Simulation summary

Calculations on HfSTe in P3m1 with r2SCAN meta-GGA yield a magnetic moment per atom of 0.00 μB per atom.